DFT results

With optB88-vdW//r2SCAN+rVV10, we obtain for the reaction O-H* + HfCl4 → O-HfCl3* + HCl at a full inhibitor layer of pyrrole (bound by pyrrole + OH* → C4H4N* + H2O; 3.3 per nm²), less one molecule per cell, on amorphous HfO2 with 6.7 OH per nm² (1.19 nm² cell) (remark: not checked against measurements; one patch of a glass that a learned potential made) a saddle-point energy relative to the isolated reactants of -0.81 eV, an activation barrier from the adsorbed state of 1.34 eV, a ΔE‡ shift of the TS level by the inhibitor (inhibited − uninhibited, best site on each) of 0.68 eV, a reaction energy before product desorption, relative to the separated reactants of -1.02 eV and an overall energy change of reaction from isolated reactants to isolated products of -0.74 eV. With HSE06-D3(BJ)//r2SCAN+rVV10, we obtain for the reaction O-H* + Hf(NEtMe)4 → O-Hf(NEtMe)3* + HNEtMe (Hf(NEtMe)4 = tetrakis(ethylmethylamido)hafnium) at a full inhibitor layer of butylphosphonic acid (bound by BuPO3H2 + OH* → PC4H10O3* + H2O; 3.4 per nm²) on amorphous SiO2 with 4.1×10¹⁴ OH/cm² (1.45 nm² periodic slab model) (remark: not checked against measurements; from a constrained structure, not a true saddle; one patch of a glass that a learned potential made; the slab has a lower form) a saddle-point energy relative to the isolated reactants of 4.80 eV and an activation barrier from the adsorbed state of 5.81 eV. With optB88-vdW//r2SCAN+rVV10, we obtain for the reaction [C6H6N]* + Ru(PhEt)(Et-chd) → [C6H6N]Ru(PhEt)* + Et-chd (Ru(PhEt)(Et-chd) = (1-ethyl-1,4-cyclohexadiene)(ethylbenzene)ruthenium) at a full inhibitor layer of aniline (bound by aniline → C6H6N* + ½ H2; 1.9 per nm²), less one molecule per cell, on clean (0001) surface of ruthenium (1.57 nm² periodic slab model) (remark: not checked against measurements; from a constrained structure, not a true saddle) a saddle-point energy relative to the isolated reactants of 0.46 eV and an activation barrier from the adsorbed state of 3.05 eV. Calculations on the reaction N-H* + MoCl5 → N-MoCl4* + HCl at a full inhibitor layer of pivalic acid (bound by tBuCOOH + NH2* → C5H9O2* + NH3; 3.4 per nm²) on amorphous Si3N4 with surface densities of 4.3 NH2 and 4.3 NH per nm² (1.16 nm² periodic slab model) with r2SCAN+rVV10 (remark: not checked against measurements; from a constrained structure, not a true saddle; its edge-sharing tetrahedra may be unusually reactive; one patch of a glass that a learned potential made; the slab has a lower form) yield a saddle-point energy relative to the isolated reactants of 5.13 eV, an activation barrier from the adsorbed state of 5.67 eV and a ΔE‡ shift of the TS level by the inhibitor (inhibited − uninhibited, best site on each) of 6.13 eV. Calculations on the reaction MoCl5 → MoCl4* + Cl* at a full inhibitor layer of phenol (bound by phenol + OH* → C6H5O* + H2O; 3.6 per nm²), less one molecule per cell, on amorphous Al2O3 with 7.2×10¹⁴ OH/cm² (1.11 nm² periodic slab model) with r2SCAN+rVV10 (remark: not checked against measurements; from a constrained structure, not a true saddle; one patch of a glass that a learned potential made; the slab has a lower form) yield a saddle-point energy relative to the isolated reactants of -0.03 eV, an activation barrier from the adsorbed state of 1.28 eV and a ΔE‡ shift of the TS level by the inhibitor (inhibited − uninhibited, best site on each) of 1.74 eV. Calculations on the reaction Si-N + H2S → Si-SH + H-N of one molecule with one Si-N bond in hydrogenated amorphous silicon carbonitride (SiCN:H) with 39% H (modelled as Si36N22C28H54) (mean over 3 typical bonds) with PBE0-D3(BJ) on r2SCAN+rVV10 geometries (remark: barely checked against measurements; the glass is a bond-switching model; probably about 0.2 eV too low, to judge by coupled cluster on molecules; many such bonds gave no path; at some sites the attacked bond doesn't fully break; at some sites it includes a lasting rearrangement of the glass) yield a saddle-point energy (isolated molecule + pristine glass taken as zero) of 1.45 eV. With r2SCAN on r2SCAN+rVV10 geometries, we obtain for the reaction P-O + NH3 → P-NH2 + H-O of one molecule with one P-O bond in borophosphosilicate glass with a 3:2:14 molar ratio of boron to phosphorus to silicon (model composition Si28B6P4O75) (for cleavage of one typical P–O bond of length 1.58 Å, P center bound to 4 O, departing O bound to 1 B and 1 P, P–O–B angle 140°) (remark: barely checked against measurements; the glass is a bond-switching model; other bonds change too; probably about 0.2 eV too low, to judge by coupled cluster on molecules) a saddle-point energy (isolated molecule + pristine glass taken as zero) of 1.91 eV. Calculations on the reaction [C2H5S]* + HfCp(NMe2)3 → NMe2* + [C2H5S]Hf(C5H5)(NMe2)2 (HfCp(NMe2)3 = (cyclopentadienyl)tris(dimethylamido)hafnium) at a full inhibitor layer of diethyl sulfide (bound by Et2S → C2H5S* + C2H5*; 2.7 per nm²) on clean (110) surface of tungsten (1.48 nm² periodic slab model) with rev-vdW-DF2//r2SCAN+rVV10 (remark: not checked against measurements; from a constrained structure, not a true saddle) yield a saddle-point energy relative to the isolated reactants of 2.21 eV and an activation barrier from the adsorbed state of 2.84 eV. Calculations on the reaction B-C + H2 → B-H + H-C of one molecule with one B-C bond in amorphous Si28B24N54C8H10 cell representing SiBCN with 8 at.% H (single representative site, B-C length 1.55 Å, attacked B coordination 2 N + 1 C, leaving C coordination 2 B + 2 Si, angles at C of 99, 111 and 118 deg to the bond) with r2SCAN on r2SCAN+rVV10 geometries (remark: barely checked against measurements; the glass is a bond-switching model; other bonds change too; this glass's gap and easiest reactions may be those of defects; probably about 0.2 eV too low, to judge by coupled cluster on molecules) yield a saddle-point energy (isolated molecule + pristine glass taken as zero) of 2.16 eV and an E_a (from the molecule's lowest state next to the bond) of 2.17 eV. With rev-vdW-DF2//r2SCAN+rVV10, we obtain for the reaction Mo(NtBu)2(NMe2)2 → Mo(NtBu)2(NMe2)* + NMe2* (Mo(NtBu)2(NMe2)2 = bis(tert-butylimido)bis(dimethylamido)molybdenum) at a full inhibitor layer of aniline (bound by aniline → C6H6N* + ½ H2; 2.6 per nm²), less one molecule per cell, on bare Mo(110) (1.54 nm² cell) (remark: not checked against measurements; an unconfirmed saddle) a saddle-point energy relative to the isolated reactants of -0.41 eV, an activation barrier from the adsorbed state of 0.49 eV and a ΔE‡ shift of the TS level by the inhibitor (inhibited − uninhibited, best site on each) of 3.60 eV. With r2SCAN+rVV10, we obtain for the reaction Si-CH3 + NH3 → Si-NH2 + CH4 of one molecule with one Si-CH3 bond in porous OSG (SiCOH) with CH3/Si = 2/3 (Si27C18O45H54 cell) (at one 1.84 Å bond picked for a low transition state and for a low product, with the attacked Si bonded to 3 O and 1 C, and the leaving C to 3 H and 1 Si at angles of 111°, 111° and 111° to the bond) (remark: barely checked against measurements; the glass is a bond-switching model; probably about 0.2 eV too low, to judge by coupled cluster on molecules) a saddle-point energy (isolated molecule + pristine glass taken as zero) of 1.93 eV and an E_a (from the molecule's lowest state next to the bond) of 2.32 eV. Calculations on the reaction [C4H10O3P]* + Ru(tmm)(CO)3 → [C4H10O3P]Ru(tmm)(CO)2* + CO (Ru(tmm)(CO)3 = tricarbonyl(trimethylenemethane)ruthenium) at a full inhibitor layer of butylphosphonic acid (bound by BuPO3H2 + OH* → PC4H10O3* + H2O; 5.6 per nm²) on Cu native-oxide surrogate, Cu2O(100) with 5.6 bridging OH per square nanometer (1.43 nm² periodic slab model) with r2SCAN+rVV10 (remark: not checked against measurements; from a constrained structure, not a true saddle) yield a saddle-point energy relative to the isolated reactants of 6.71 eV and an activation barrier from the adsorbed state of 7.08 eV. With optB88-vdW//r2SCAN+rVV10, we obtain for the reaction Mo(C6H6)2 → C12H11Mo* + H* (by C-H scission) on clean (0001) surface of cobalt (0.84 nm² periodic slab model) (remark: r2SCAN+rVV10 missed its lab check on barriers; a higher saddle may lie on the way; a structure isn't fully relaxed; crowded by its periodic images) a saddle-point energy relative to the isolated reactants of -1.06 eV. Calculations on the reaction O-H* + HfCl4 → O-HfCl3* + HCl at a full inhibitor layer of aniline (bound by aniline + OH* → C6H6N* + H2O; 2.7 per nm²) on amorphous MoO3, OH coverage 4.1 nm⁻² (native MoOx model) (1.46 nm² periodic slab model) with rev-vdW-DF2//r2SCAN+rVV10 (remark: not checked against measurements; from a constrained structure, not a true saddle; one patch of a glass that a learned potential made) yield a saddle-point energy relative to the isolated reactants of -0.58 eV, an activation barrier from the adsorbed state of 0.46 eV and a ΔE‡ shift of the TS level by the inhibitor (inhibited − uninhibited, best site on each) of -0.09 eV. With HSE06-D3(BJ)//r2SCAN+rVV10, we obtain for the reaction [C5H13O2Si]* + Ru(tmm)(CO)3 → [C5H13O2Si]Ru(tmm)(CO)2* + CO (Ru(tmm)(CO)3 = tricarbonyl(trimethylenemethane)ruthenium) at a full inhibitor layer of trimethoxy(propyl)silane (bound by Si(nPr)(OMe)3 + H* → SiC5H13O2* + CH4O; 2.0 per nm²), less one molecule per cell, on amorphous TiO2 with 4.1×10¹⁴ OH/cm² (1.46 nm² periodic slab model) (remark: not checked against measurements; one patch of a glass that a learned potential made) a saddle-point energy relative to the isolated reactants of 1.30 eV, an activation barrier from the adsorbed state of 2.22 eV, a reaction energy before product desorption, relative to the separated reactants of 0.78 eV and an overall energy change of reaction from isolated reactants to isolated products of 0.93 eV. Calculations on the etch step (*Si)SiCl3 + Cl(g) → *Si• + SiCl4(g) (Cl• breaking the last Si-Si back bond; once the site has reacted with 2 Cl2; Ge in place of one of the site's Si neighbours) on dimer-reconstructed Si(100)-(2×1) surface with each dimer atom capped by one Cl (in-plane supercell area: 1.18 nm2) with HSE06-D3(BJ)//r2SCAN+rVV10 with a ωB97M-V cluster correction (remark: r2SCAN+rVV10 missed its lab check on barriers; a lower path may exist; includes the strain of a crowded layer; semilocal DFT tends to lower or remove radicals' barriers; without the halogen atom's spin-orbit coupling) yield a ΔE_TS (relative to the separated reactants) of 0.45 eV. With r2SCAN+rVV10, we obtain for the reaction [C6H6N]* + Hf(MeCp)2Me(OMe) → Me* + [C6H6N]Hf(MeCp)2(OMe) (Hf(MeCp)2Me(OMe) = methoxo(methyl)bis(methylcyclopentadienyl)hafnium) at a full inhibitor layer of aniline (bound by aniline → C6H6N* + ½ H2; 5.4 per nm²), less one molecule per cell, on clean (111) surface of copper (1.48 nm² periodic slab model) (remark: not checked against measurements; a higher saddle may lie on the way; a surface atom is drawn up, over an unknown barrier; an inhibitor lifts off the surface, over an unknown barrier; from a constrained structure, not a true saddle) a saddle-point energy relative to the isolated reactants of 1.43 eV and an activation barrier from the adsorbed state of 2.05 eV. Calculations on the reaction Si-CH3 + NH3 → Si-NH2 + CH4 of one molecule with one Si-CH3 bond in methylated silica glass (SiCOH) with equal numbers of methyl groups and Si atoms (simulation cell Si22C22O33H66) (one site picked for a low-lying product, d(Si–C) = 1.84 Å, attacked Si bound to 3 O + 1 C, leaving C to 3 H + 1 Si, ∠Si–C–X = 110°, 112°, 112°) with r2SCAN on r2SCAN+rVV10 geometries (remark: barely checked against measurements; the glass is a bond-switching model; probably about 0.2 eV too low, to judge by coupled cluster on molecules) yield a saddle-point energy (isolated molecule + pristine glass taken as zero) of 2.64 eV and an E_a (from the molecule's lowest state next to the bond) of 2.74 eV. Calculations on the reaction P=O + HF → P(F)-OH of one molecule with one P=O bond in P-doped silica glass (PSG, atomic P/Si = 1/8, Si32P4O74 supercell) (attack on P at one representative 1.45 Å double bond whose O is attached to 1 P, with P–O distances of 1.45, 1.55, 1.55 and 1.59 Å around the attacked atom) with PBE0-D3(BJ) on r2SCAN+rVV10 geometries (remark: barely checked against measurements; the glass is a bond-switching model; probably about 0.2 eV too low, to judge by coupled cluster on molecules) yield a saddle-point energy (isolated molecule + pristine glass taken as zero) of 0.74 eV and an E_a (from the molecule's lowest state next to the bond) of 1.37 eV. Calculations on the reaction Ru(tmm)(CO)3 → Ru(tmm)(CO)2* + CO (Ru(tmm)(CO)3 = tricarbonyl(trimethylenemethane)ruthenium) at a full inhibitor layer of (dimethylamino)trimethylsilane (bound by SiMe3(NMe2) + H* → SiC3H9* + C2H7N; 2.5 per nm²) on disordered RuO2 layer on Ru(0001), with 3.8 OH per nm² (a model of ruthenium's native oxide) (1.57 nm² periodic slab model) with rev-vdW-DF2//r2SCAN+rVV10 (remark: not checked against measurements; a surface atom is drawn up, over an unknown barrier; from a constrained structure, not a true saddle; its electronic state is in doubt; one patch of a glass that a learned potential made; the true top may be higher) yield a saddle-point energy relative to the isolated reactants of 1.87 eV, an activation barrier from the adsorbed state of 2.30 eV and a ΔE‡ shift of the TS level by the inhibitor (inhibited − uninhibited, best site on each) of 1.28 eV. With r2SCAN+rVV10, we obtain for the reaction Si-O + H2O → Si-OH + H-O of one molecule with one Si-O bond in H-free amorphous silicon oxycarbide with 9 at.% C (Si42C10O64 model) (averaged over 3 representative bonds) (remark: barely checked against measurements; the glass is a bond-switching model; probably about 0.2 eV too low, to judge by coupled cluster on molecules; at some sites the attacked bond doesn't fully break) a saddle-point energy (isolated molecule + pristine glass taken as zero) of 1.48 eV. With r2SCAN+rVV10, we obtain for the reaction [C5H4N]* + Mo(PhEt)2 → [C5H4N]Mo(PhEt)* + PhEt (Mo(PhEt)2 = bis(ethylbenzene)molybdenum) at a full inhibitor layer of pyridine (bound by pyridine → C5H4N* + ½ H2; 4.5 per nm²), less one molecule per cell, on bare TiN(100) (1.78 nm² cell) (remark: not checked against measurements; a structure isn't fully relaxed; from a constrained structure, not a true saddle) a saddle-point energy relative to the isolated reactants of 1.94 eV. With HSE06-D3(BJ)//r2SCAN+rVV10, we obtain for the reaction [C2H3O2]* + HfCl4 → Cl* + [C2H3O2]HfCl3* at a full inhibitor layer of acetic acid (bound by AcOH + OH* → C2H3O2* + H2O; 5.7 per nm²) on wz-CoO(0001) with 5.7 bridging OH nm⁻², as a model of the native oxide on cobalt (1.40 nm² periodic slab model) (remark: not checked against measurements; a higher saddle may lie on the way; an unconfirmed saddle) a saddle-point energy relative to the isolated reactants of -0.40 eV and an activation barrier from the adsorbed state of 0.15 eV.